Within PET-MAD-S 1.6 (machine-learned potential), the (100) surface of In2Ga3Sb5 (space group I-4m2) (4.4 Å film) is found to have a surface energy of 0.43 J/m2.